Simulation summary

| Crystal | Space group | Theory | ΔE_f [eV per atom] |
|---|---|---|---|
| CsF12LaPb4 | C2/m, No. 12 | DFT-r2SCAN | -3.0 |